DFT results

| formula | symmetry | case | method | remark | net magnetic moment μ [μ_B/atom] | observed |
|---|---|---|---|---|---|---|
| ZnAuCo2Ba4 | No. 187 | on the lattice of Ba4Rh2AuZn | GGA-PBEsol | - | 0.16 | - |
| KCr2F7 | Cmmm | - | r²SCAN | not the ground state | 0.60 | - |
| Cs2NiF5 | P4/mmm | - | LDA+U | - | 0.00 | - |
| double perovskite NiMoBa2O6 | - | - | HSE06 | not the ground state | 0.20 | - |
| CoIr2Ru | No. 47 | spins up-up-down | GGA-PBEsol | doubtful | 0.00 | - |
| Au5Mn | No. 59 | +2.4% biaxial strain in the (100) plane | BEEF-vdW | - | 0.71 | - |
| CrPt12Zn3 | P4/mmm | - | r²SCAN | - | 0.17 | - |
| Mo3Se4 | No. 166 | - | r2SCAN+rVV10 | not the ground state | 1.14 | - |
| Co4W | No. 87 | - | HISS | - | 1.16 | - |
| NiMnGe | No. 194 | spins parallel | MVS | - | 1.20 | - |
| Ni5Co3 | No. 119 | on the lattice of Rh3Ni5 | LDA | - | 1.05 | - |
| W3VS3Se5 | No. 156 | - | LDA | - | 0.04 | - |
| InPd6Gd2 | No. 164 | -1.5% uniaxial strain along [0001] | r²SCAN | - | 1.60 | - |
| SnCuMn2S4 | No. 121 | - | vdW-DF-C09 | - | 0.00 | - |
| Co2PtSc | No. 123 | spins parallel | HISS | - | 0.72 | - |
| RhMnCl6 | No. 5 | spins up-up-down | LDA+U | - | 0.17 | - |
| Al3GaMn | No. 74 | +1.5% biaxial strain in the (001) plane | optPBE-vdW | - | 0.12 | - |
| AuEu | No. 63 | - | GGA-PBEsol | - | 3.56 | - |
| Cu5Co | No. 12 | - | GGA-PBEsol | - | 0.22 | - |
| AlNiLa2O6 | No. 148 | - | HSE12 | - | 0.10 | - |
| Ni4MnSc | No. 216 | - | GGA-PBEsol | - | 0.88 | - |
| Co5Cu3Ru | No. 119 | - | GGA-PBEsol | - | 1.11 | - |
| Rb3CrSe4 | I-43m | - | GGA-PBEsol | - | 0.12 | - |
| FeTlZn3O6 | No. 160 | - | r²SCAN | - | 0.45 | - |
| MnCuCs2I5Cl | No. 42 | spins parallel | PBEsol+U | - | 0.40 | - |
| Co2Fe3 | No. 164 | - | LDA | - | 2.20 | - |
| Ni6PdCo2Fe3 | No. 25 | - | GGA-PBEsol | - | 1.28 | - |
| Co3Ru4Cu5 | P3m1 | - | r2SCAN+rVV10 | - | 0.54 | - |
| TiMn2NiO6 | No. 146 | - | r²SCAN | - | 0.60 | - |
| beta-MnB | - | +1.5% uniaxial strain along [010] | LDA | - | 0.79 | unstrained MnB (Pnma): saturation moment per atom 0.96 μB (0 K) |
| RuTiBa4O8 | No. 65 | - | r2SCAN-L | - | 0.14 | - |
| ReCl6 | P-31m | - | r2SCAN+rVV10+SOC | - | 0.14 | - |